Relaxed structures from a DFT study of interstitial O near the interface of amorphous Al2O3 on amorphous InGaZnO4

They can include metastable forms and reference structures, such as a clean host or a free molecule. Learned potentials proposed many of the starting structures, and made any amorphous part.

A periodic cell (Al104Ga40In40O317Zn40, charge +1, net moment 1 μB), relaxed in HSE06:
541
Lattice="11 11 0 -11 11 0 0 0 25.6374" pbc="T T T"
O -3.413 9.468 0.239
O 7.585 9.459 0.227
O 0.268 20.898 0.231
Ga -2.695 3.745 0.298
O 0.254 9.909 0.252
Ga -2.703 14.745 0.318
In 2.588 3.942 0.475
In 2.595 14.958 0.508
O 5.71 7.184 0.641
Zn -4.114 11.236 0.564
Zn 6.914 11.225 0.633
Zn -7.437 11.548 0.626
O -5.296 7.207 0.662
Zn 3.544 11.54 0.657
In 3.582 7.506 1.041
Ga -5.302 5.321 1.09
O -2.005 5.308 1.084
In -0.035 6.119 1.137
In -7.422 7.524 1.055
O 1.394 7.701 1.099
In -1.594 9.069 1.089
Ga -5.311 16.299 1.067
O -2.002 16.308 1.097
O 1.392 18.708 1.12
In -1.583 20.06 1.056
O -5.137 14.213 1.178
O 5.851 14.23 1.178
In -0.035 17.132 1.157
O 3.837 5.39 1.272
O 3.844 16.41 1.31
O -7.64 9.759 1.467
O -1.925 2.664 1.604
Zn -0.017 2.86 1.6
O 3.354 9.802 1.566
O -7.926 13.207 1.611
O 3.075 13.204 1.633
O -1.941 13.662 1.631
Zn -0.032 13.885 1.629
O 0.404 0.937 1.725
Zn 1.48 9.625 1.815
Zn -9.511 9.661 1.824
O 0.392 11.958 1.755
O 0.935 4.431 2.162
O -5.279 11.299 2.161
O 0.924 15.46 2.196
O 5.823 11.277 2.313
O -1.327 7.499 2.528
O 8.835 10.548 2.491
O -1.33 18.523 2.54
O -2.139 10.489 2.623
Ga -5.178 13.069 2.558
Ga 5.815 13.099 2.56
O -4.61 5.596 2.888
Zn -2.547 5.779 2.933
O -4.613 16.534 2.857
O 4.312 7.69 3.043
Zn -2.533 16.771 2.95
O -6.695 7.769 3.114
Ga -0.57 11.271 3.143
Ga 10.4 11.271 3.097
In -6.577 9.937 3.272
In 4.302 9.858 3.439
Ga -8.15 12.966 3.401
Ga 2.87 12.998 3.429
Zn -2.155 2.84 3.505
O 0.463 9.687 3.499
Zn -2.165 13.786 3.542
O 0.435 20.7 3.506
O 1.12 6.679 3.642
O 1.069 17.706 3.72
O -3.845 12.932 3.831
O 7.165 13.025 3.815
Ga 1.411 4.832 3.919
Ga -0.198 7.925 3.93
O -8.123 11.217 3.906
O -6.385 13.577 3.899
O 4.616 13.663 3.881
Zn -5.967 15.604 3.976
Zn 5.024 15.684 4.022
Ga 1.371 15.861 3.969
Ga -0.241 18.971 3.975
In 7.397 10.879 4.107
O 2.94 11.323 4.121
Zn 2.915 7.092 4.24
In 6.029 7.294 4.247
Zn 2.883 18.141 4.246
O -1.694 4.523 4.267
In -4.948 7.372 4.336
O -4.886 9.432 4.327
In -3.453 10.888 4.327
O -1.71 15.479 4.279
O 1.688 2.954 4.385
O 6.055 9.351 4.384
O 1.681 13.985 4.378
O -0.873 1.454 4.481
O 3.256 5.151 4.531
O -0.886 12.4 4.563
O 3.221 16.187 4.572
Zn -9.303 10.128 5.018
Zn 1.662 10.132 5.027
O -3.085 17.866 4.969
O -3.087 6.917 5.095
O 3.026 8.79 5.125
O -8.096 8.693 5.377
O 8.773 10.045 5.48
Ga -5.295 13.334 5.542
Ga 5.726 13.358 5.489
O -4.813 15.134 5.521
O 6.206 15.154 5.542
Zn 0.068 3.027 5.64
Zn 0.103 13.913 5.647
O -0.306 8.069 5.716
O 0.885 4.909 5.807
O -2.22 10.101 5.815
O -0.35 19.098 5.79
O 6.602 11.837 5.934
O 0.839 15.86 5.872
In -2.783 15.972 5.947
In -2.741 4.989 5.967
O -5.888 6.74 6.138
O 5.106 6.79 6.106
O -4.337 11.887 6.084
In 2.805 4.051 6.345
O -7.1 10.904 6.334
In 2.786 14.956 6.326
In 9.739 11.55 6.466
In -2.369 19.207 6.537
O -6.892 13.323 6.597
O 4.156 13.268 6.576
Zn 0.34 6.507 6.708
In -2.211 8.17 6.698
O -10.189 10.718 6.711
Zn 0.224 17.458 6.718
O 0.934 10.688 6.754
In -1.083 11.509 6.768
In 3.93 8.249 6.925
O -1.312 2.604 7.02
In -7.266 7.888 7.059
Zn 2.761 11.887 7.106
O -1.245 13.592 7.11
O 1.409 2.672 7.216
Zn -8.621 12.036 7.211
O 1.492 13.493 7.181
O -6.506 10.195 7.266
O 4.19 10.342 7.306
O -1.522 6.194 7.375
Zn 5.669 16.29 7.392
Zn -5.363 16.371 7.396
O -1.656 17.292 7.355
O 1.826 7.615 7.591
In 6.372 10.793 7.667
O 1.649 18.55 7.721
O -3.555 4.424 7.815
O 7.048 8.782 7.782
In -4.305 10.779 7.814
O -3.577 15.415 7.793
Ga 0.774 20.222 7.844
O -3.831 8.753 7.917
Ga 0.894 9.216 7.899
O 3.988 4.48 8.004
O 3.97 15.46 7.965
O 8.438 11.399 8.148
O -0.804 8.85 8.481
O -2.411 11.441 8.454
In 8.076 13.536 8.516
Ga -6.581 13.678 8.51
Ga 4.409 13.689 8.547
In -2.901 13.579 8.564
O -4.907 12.876 8.67
O 6.079 12.865 8.664
O -0.867 20.043 8.681
In 0.266 14.047 8.806
In 0.198 3.055 8.868
Zn -2.405 5.486 9.029
O -6.786 8.322 9.021
O 4.227 8.276 9.032
O -7.672 12.033 8.995
Zn -2.493 16.547 9.009
O 3.361 12.125 9.097
Ga 3.907 10.164 9.197
O -5.126 6.099 9.271
O 5.933 6.067 9.297
O -9.022 9.721 9.273
Ga -7.099 10.17 9.276
O 1.999 9.717 9.353
O -0.012 1.075 9.493
O 0.013 12.086 9.483
Zn 2.264 7.536 9.575
In 6.307 8.114 9.633
O -1.59 3.765 9.675
In -4.661 8.09 9.688
O -1.535 14.863 9.651
Zn 2.148 18.626 9.7
O 5.721 10.339 9.795
O -5.299 10.387 9.801
O 1.651 3.912 10.035
In 9.383 10.915 9.975
O 1.645 14.928 10.047
Ga -1.009 7.923 10.086
Zn -9.347 11.447 10.13
Zn 1.709 11.499 10.086
O -2.655 7.027 10.234
O -2.706 18.087 10.236
Ga -1.042 18.921 10.199
O -6.524 14.373 10.348
Ga 4.688 5.252 10.365
O 0.482 6.925 10.408
O 4.488 14.433 10.358
Ga 4.681 16.284 10.376
In -1.539 11.236 10.508
O 0.441 17.935 10.499
Zn 6.15 12.195 10.557
Zn -4.936 12.322 10.575
O 8.1 12.474 10.592
O -3.009 12.721 10.692
O 3.218 6.391 10.774
O 3.206 17.435 10.774
Ga 2.831 3.029 11.208
Ga 2.853 14.032 11.19
O -1.252 9.352 11.29
O -1.256 20.395 11.345
In 1.168 5.33 11.626
O -8.841 12.398 11.674
O 2.179 12.414 11.683
In -1.841 14.078 11.722
In 1.185 16.329 11.664
In -1.826 2.804 11.784
O 3.4 9.343 11.848
O -7.617 9.363 11.811
O -5.563 5.918 12.031
O 5.417 5.89 12.031
Zn -3.425 6.249 11.984
Ga -6.764 7.499 11.989
Ga 4.228 7.486 11.993
O 5.905 8.437 11.996
O -5.102 8.474 11.958
Zn -3.525 17.367 12.002
O 5.26 12.194 12.236
O -0.061 3.664 12.272
O -5.762 12.202 12.275
O -0.046 14.692 12.327
O -2.89 4.497 12.412
Zn -5.995 10.314 12.426
Zn 5.001 10.306 12.426
O 2.829 4.252 12.537
O -0.882 12.018 12.529
O 2.833 15.245 12.542
O -2.899 15.65 12.475
O -0.868 1.054 12.808
Ga 0.924 12.246 12.994
Ga 0.951 1.261 13.06
Ga -1.193 8.893 13.091
O -2.7 7.744 13.212
Ga -1.203 19.973 13.157
Ga -8.702 9.11 13.335
Ga 2.289 9.1 13.326
O -2.697 18.792 13.255
O 0.547 8.259 13.426
Zn 4.365 15.872 13.444
Zn 4.35 4.874 13.466
O 3.26 7.351 13.523
O 3.267 18.371 13.513
O 0.545 19.296 13.454
O 0.563 5.606 13.649
Ga -5.03 13.02 13.709
Ga 5.941 13.012 13.695
O 0.579 16.63 13.681
Ga -4.305 8.424 13.779
Ga 6.689 8.449 13.817
O -3.17 13.2 13.772
O 7.794 13.164 13.773
O 1.509 10.74 13.885
O -9.421 10.756 13.909
O -5.116 14.816 14.031
O 5.878 14.815 14.03
Al -3.248 4.042 14.075
Al 0.061 3.982 14.064
O -4.737 10.177 14.079
O 6.235 10.195 14.096
Al 0.056 15.012 14.13
Al -3.264 15.094 14.105
O 1.02 2.522 14.341
O 0.866 13.433 14.346
O -1.497 9.963 14.548
Al 0.642 6.97 14.661
O 9.5 9.942 14.668
Al 0.64 18.004 14.687
In -1.687 12.076 14.777
In 9.309 12.061 14.818
O -1.56 3.791 14.85
O -1.585 14.843 14.877
O -3.528 5.572 15.039
O -7.86 9.235 15.107
O 3.09 9.235 15.107
O -3.555 16.603 15.08
O -5.257 7.596 15.22
Al -7.347 7.507 15.333
Al 3.635 7.513 15.338
O 5.729 7.621 15.255
O 4.132 16.692 15.341
O 4.128 5.703 15.358
O -5.655 12.447 15.39
O 5.308 12.451 15.38
O -0.812 7.25 15.597
Al 1.921 10.441 15.637
Al -9.023 10.442 15.657
Al -4.802 10.921 15.684
Al 6.172 10.938 15.698
O -0.792 18.245 15.667
O 3.086 3.409 15.842
Al -5.166 5.682 15.825
O 1.97 6.77 15.751
O 3.061 14.39 15.809
O 1.988 17.777 15.754
Al -5.184 16.719 15.873
Al -1.181 8.991 16.024
O 0.676 15.256 16.038
Al 1.42 2.527 16.09
O 0.674 4.267 16.09
Al 2.455 5.05 16.1
Al -2.369 6.496 16.064
Al 1.386 13.51 16.08
Al 2.455 16.043 16.077
Al -2.364 17.504 16.082
Al -1.158 19.981 16.147
O -3.158 11.313 16.217
O 7.809 11.329 16.236
O -2.819 8.266 16.339
O -8.739 12.005 16.315
O 2.226 11.994 16.307
O 8.178 8.251 16.387
O 0.443 9.679 16.371
Al -6.391 13.765 16.419
Al 4.589 13.763 16.412
O 0.507 20.66 16.369
O -0.46 1.876 16.471
O -0.509 12.873 16.465
Al -1.169 3.578 16.67
Al -1.223 14.563 16.687
O -5.461 9.741 16.794
O 5.521 9.758 16.819
O -5.258 15.114 16.792
O 5.745 15.102 16.782
Al -4.486 8.213 16.934
Al 6.506 8.229 16.96
O -2.062 5.146 17.195
O 8.082 13.816 17.247
O -2.086 16.147 17.218
O -7.033 7.658 17.293
O 3.946 7.671 17.298
O -2.945 13.813 17.259
O -4.323 6.389 17.352
O -4.363 17.402 17.401
Al -3.713 4.327 17.623
Al -3.731 15.332 17.647
O -8.253 10.168 17.696
O 2.712 10.168 17.701
Al -6.801 9.304 17.848
Al -3.099 12.15 17.777
Al 7.892 12.165 17.787
O 2.508 16.205 17.849
O 2.518 5.217 17.867
Al 4.172 9.316 17.857
O -6.694 12.939 17.93
O 4.279 12.94 17.927
O 1.521 13.583 18.049
O 1.544 2.584 18.062
Al 0.969 9.589 18.085
Al -8.354 12.063 18.145
Al 2.621 12.053 18.145
Al 1.01 20.589 18.076
Al 2.723 6.882 18.341
Al 2.728 17.871 18.324
O -0.673 3.519 18.499
O -0.685 14.518 18.497
O -0.826 20.097 18.497
Al -0.109 1.791 18.632
Al 1.15 4.309 18.643
O 1.367 7.955 18.562
O -0.81 9.102 18.58
O -4.514 11.527 18.638
Al 1.147 15.305 18.648
O 1.374 18.952 18.562
O -4.271 8.486 18.712
O 6.732 8.507 18.735
O 6.477 11.553 18.655
O 9.326 11.814 18.746
Al -0.12 12.796 18.66
O -10.129 11.204 18.823
O 0.86 11.214 18.836
O -1.681 11.822 18.765
O 0.12 5.754 18.904
O 0.114 16.751 18.883
Al -1.539 5.054 19.213
Al -3.794 6.779 19.151
Al -1.548 16.061 19.213
Al -3.798 17.796 19.168
O -3.537 4.752 19.33
O -2.058 6.837 19.322
Al -0.307 7.446 19.282
O -3.536 15.756 19.35
O -2.057 17.847 19.329
Al -0.304 18.442 19.263
Al -5.874 12.514 19.469
Al 5.104 12.522 19.473
O -6.45 9.347 19.629
O 4.54 9.358 19.636
Al 9.477 10.297 19.632
Al -1.518 10.31 19.662
Al -4.622 9.965 19.79
Al 6.37 9.983 19.799
O 3.462 6.747 19.945
O -7.658 11.893 19.878
O 3.329 11.893 19.886
O 3.46 17.735 19.933
O 1.877 4.247 20.345
O 1.873 15.246 20.346
O 0.451 1.915 20.437
O -5.052 6.391 20.351
O 5.952 6.4 20.371
O 0.451 12.928 20.449
O -5.006 13.809 20.445
O -3.009 10.164 20.498
O 7.993 10.181 20.497
O 5.974 13.816 20.454
Al -6.157 7.766 20.733
Al 4.843 7.776 20.74
Al -10.033 11.197 20.706
Al 0.967 11.209 20.724
O -8.935 9.758 20.84
Al -4.847 15.631 20.799
Al 6.147 15.631 20.796
O -1.237 4.716 20.943
O 2.055 9.767 20.856
Al -7.251 10.476 20.925
Al 3.744 10.478 20.947
O -5.428 11.36 20.872
O 5.559 11.369 20.883
O -1.226 15.716 20.938
O 0.101 7.485 21.009
O 0.107 18.484 20.989
Al 2.947 5.482 21.055
O -0.567 10.392 21.095
Al 2.946 16.481 21.054
O -0.556 21.352 21.059
Al 1.296 3.001 21.468
O -4.806 8.789 21.451
O 6.192 8.805 21.455
Al 1.296 14.007 21.485
O 4.373 4.578 21.633
O 4.369 15.583 21.645
Al 0.052 5.787 21.808
Al 1.655 8.179 21.775
Al -4.392 12.673 21.808
Al 6.589 12.677 21.813
Al 0.053 16.791 21.801
Al 1.66 19.174 21.766
O -7.389 8.228 21.998
O 3.61 8.254 22.002
O 1.821 6.288 22.148
Al -3.409 9.617 22.126
Al 7.59 9.629 22.126
O 1.816 17.283 22.143
O -2.726 13.353 22.246
O 8.255 13.351 22.241
O -3.816 4.861 22.308
O -3.808 15.861 22.307
Al -2.131 4.202 22.389
Al -2.119 15.211 22.392
O -10.015 11.467 22.516
O 0.992 11.484 22.534
O -8.313 13.454 22.495
O 2.685 13.467 22.514
O 0.433 3.977 22.626
O 0.425 14.977 22.641
O -7.15 10.927 22.727
O 3.857 10.942 22.756
Al -0.4 10.25 22.876
Al -6.858 14.366 22.902
Al 4.139 14.378 22.923
Al -0.4 21.235 22.854
O -1.948 9.079 22.987
O 9.053 9.076 22.976
O -4.013 11.106 22.986
O 6.991 11.116 23
O -1.215 5.945 23.088
O -5.38 13.421 23.104
O 5.604 13.407 23.127
O -1.215 16.947 23.077
O 0.756 8.867 23.277
Al -8.544 11.847 23.286
Al 2.459 11.859 23.31
O 0.756 19.855 23.266
O -5.96 6.449 23.619
O 5.04 6.463 23.603
Al -6.853 7.908 23.626
Al 4.151 7.926 23.625
Al -4.414 5.762 23.72
Al -5.659 10.827 23.682
Al 5.348 10.843 23.718
Al -4.418 16.762 23.712
Al -1.717 7.468 23.763
Al -1.717 18.467 23.755
Al -2.286 12.741 23.862
Al 8.692 12.718 23.853
O -1.693 3.54 24.192
O -3.414 7.168 24.197
O -5.634 9.132 24.236
O 5.37 9.139 24.242
O -1.011 11.532 24.184
O 9.983 11.521 24.163
O -1.688 14.551 24.209
O -3.411 18.163 24.189
Al 0.096 3.913 24.317
Al 0.101 14.919 24.336
O -6.933 14.484 24.668
O 4.063 14.485 24.691
O 2.82 19.022 24.743
O 2.83 8.06 24.75
O -8.867 11.525 24.942
Al 1.036 8.398 25.007
O 2.127 11.529 24.965
Al -5.281 13.658 24.999
Al 5.715 13.654 25.021
Al 1.044 19.39 25.005
O -4.301 4.621 25.115
O -5.818 11.829 25.144
O -4.306 15.609 25.102
O 1 5.109 25.21
O -0.736 7.665 25.232
Al -4.441 8.225 25.192
Al 6.561 8.217 25.186
O 5.192 11.817 25.21
O -3.496 12.957 25.162
O 7.499 12.958 25.168
O 1.009 16.113 25.232
O -0.731 18.654 25.223
O 0.556 2.547 25.32
O 0.55 13.557 25.351
Al 0.429 0.723 25.48
Al 0.425 11.736 25.511
